Computed values

Compound, Space group, Functional, Net magnetic moment [μB per atom]
KNp(AsO4)2, C2/m, r2SCAN+U, 0.2